RbNa2AuO2 (Pnnm, orthorhombic), (100) surface plane, film thickness 11.2 Å by DFT-HSE06 -> ionization energy 4.03 eV
Ca2MgS3 (Immm), (010) surface, 13.8 Å film by DFT-HSE06 -> ionization energy 5.57 eV
LaHBr2 (P63/mmc, hexagonal), free-standing 2D crystal, 1L by r²SCAN+D3(BJ) -> ionization energy 7.50 eV
nickel diselenide, free-standing 2D crystal by DFT-r2SCAN -> ionization energy 5.19 eV
MgZrN2 (I41/amd), (101) surface, 4.0 Å film by r²SCAN+SOC -> ionization energy 4.35 eV
ScTlGeCl6 (P312, trigonal), (11-20) surface plane, film thickness 13.4 Å by DFT-r2SCAN -> ionization energy 6.95 eV
Ac2S2Te (P-3m1, trigonal), (11-20) surface plane, film thickness 9.7 Å by DFT-HSE06 -> ionization energy 4.87 eV
VTe2H (R3m, rhombohedral), free-standing 2D crystal, 3L by TASK -> ionization energy 4.85 eV